Simulation summary

compound; symmetry; theory; result; experiment
LuAuS2; R-3m, rhombohedral; an optimally tuned hybrid (PBE-based, with a spin-orbit correction); theoretical lowest direct band gap minus fundamental band gap from the optimally tuned hybrid 1.01 eV; -
BeCr2O4 (beryllium chromite); Fd-3m, cubic; PBE; "maximum on-site magnetic moment 2.19 Bohr magnetons; volume magnetization μ_0M 0.00 T; magnetic energy difference ΔE = E_other − E_FM (lowest-energy other order) -254 meV per magnetic atom"; BeCr2O4 (Pnma): ordered moment = 2.75 μB (for Cr, 4.2 K, Cr II site)